Calculated properties

compound & symmetry & case & functional & remark & result \\
\hline
Si & - & Se$_{Si}$-Se$_{Si}$, most stable geometry for each charge state & DD-r²SCAN & - & relaxation volume (charge +2, Fermi level at the valence band top) 11.9 Å³; relaxation volume (charge +2, Fermi level at the conduction band bottom) 6.4 Å³; slope of the formation energy with tensile biaxial strain in the (001) plane (charge +2, Fermi level at the valence band top) -93 meV/%; slope of the formation energy with tensile strain under uniaxial stress along [110] (charge +2, Fermi level at the valence band top, minimum over orientations) -103 meV/%; slope of the formation energy with tensile strain under uniaxial stress along [110] (charge +2, Fermi level at the valence band top, maximum over orientations) 17 meV/% \\
4H-SiC & - & C$_{Si}$-Mg$_{Si}$, most stable geometry for each charge state & DFT (r2SCAN) & not checked against measurements & relaxation volume (charge -2, Fermi level at the valence band top) -1.9 Å³; relaxation volume (charge -2, Fermi level at the conduction band bottom) -2.6 Å³; slope of the formation energy with tensile biaxial strain in the (001) plane (charge -2, Fermi level at the valence band top) 87 meV/%; slope of the formation energy with tensile strain under uniaxial stress along [100] (charge -2, Fermi level at the valence band top, minimum over orientations) 9 meV/%; slope of the formation energy with tensile strain under uniaxial stress along [100] (charge -2, Fermi level at the valence band top, maximum over orientations) 53 meV/% \\
alpha-quartz SiO$_2$ & P3$_2$21 & P$_{Si}$-S$_{O}$, most stable geometry for each charge state & hybrid DFT (HSE06) & not checked against measurements & relaxation volume (charge +1, Fermi level at the valence band top) 7.4 Å³; relaxation volume (charge +1, Fermi level at the conduction band bottom) 24.2 Å³; slope of the formation energy with tensile biaxial strain in the (001) plane (charge +1, Fermi level at the valence band top) -27 meV/%; slope of the formation energy with tensile strain under uniaxial stress along [100] (charge +1, Fermi level at the valence band top, minimum over orientations) -33 meV/%; slope of the formation energy with tensile strain under uniaxial stress along [100] (charge +1, Fermi level at the valence band top, maximum over orientations) 14 meV/% \\
HfZrO$_4$ & Pc & F$_{O}$-La$_{Hf}$, alloy with ordered site occupancies, energetically preferred defect structure taken separately for each charge & DD-r²SCAN & not checked against measurements & relaxation volume (charge -2, Fermi level at the valence band top) 18.3 Å³; relaxation volume (charge -2, Fermi level at the conduction band bottom) 14.0 Å³; slope of the formation energy with tensile biaxial strain in the (001) plane (charge -2, Fermi level at the valence band top) -247 meV/%; slope of the formation energy with tensile strain under uniaxial stress along [100] (charge -2, Fermi level at the valence band top) -42 meV/% \\
wurtzite ZnO & P63mc & Na on Zn's site next to Na on Zn's site, in its lowest form at each charge & hybrid DFT (HSE06) & the pair may not be bound; not checked against measurements & relaxation volume (charge -2, Fermi level at the valence band top) 10.6 Å³; relaxation volume (charge -2, Fermi level at the conduction band bottom) 5.4 Å³; slope of the formation energy with tensile biaxial strain in the (001) plane (charge -2, Fermi level at the valence band top) -118 meV/%; slope of the formation energy with tensile strain under uniaxial stress along [100] (charge -2, Fermi level at the valence band top, minimum over orientations) -34 meV/%; slope of the formation energy with tensile strain under uniaxial stress along [100] (charge -2, Fermi level at the valence band top, maximum over orientations) -33 meV/% \\
theta-Al$_2$O$_3$ & - & F$_{O}$-Hf$_{Al}$, most stable geometry for each charge state & DFT (r2SCAN) & not checked against measurements & relaxation volume (charge -2, Fermi level at the valence band top) 17.5 Å³; relaxation volume (charge -2, Fermi level at the conduction band bottom) 3.1 Å³; slope of the formation energy with tensile biaxial strain in the (001) plane (charge -2, Fermi level at the valence band top) -303 meV/%; slope of the formation energy with tensile strain under uniaxial stress along [100] (charge -2, Fermi level at the valence band top) -127 meV/% \\
OsAl & Pm-3m & interstitial C next to a vacancy of Os & DFT (r2SCAN) & - & relaxation volume (216-site supercell) 7.2 Å³; distance from the defect atom to the nearest Al atom 1.92 Å; distance from the C defect atom to the center of the vacant site 2.25 Å; Bader charge of the C defect atom -1.59 e \\
baddeleyite (ZrO$_2$) & - & Ca$_{Zr}$-Ta$_{Zr}$, most stable geometry for each charge state & hybrid DFT (HSE06) & not checked against measurements & relaxation volume (charge -2, Fermi level at the valence band top) 4.8 Å³; relaxation volume (charge -2, Fermi level at the conduction band bottom) 6.0 Å³ \\